Cl diffusion along the Σ17 (410)[001] symmetric tilt grain boundary in fcc Cu
functional: RPBE
remark: the same calculation in r2SCAN missed its lab check
[1-40] diffusion activation energy, migration plus any defect formation: 1.56 eV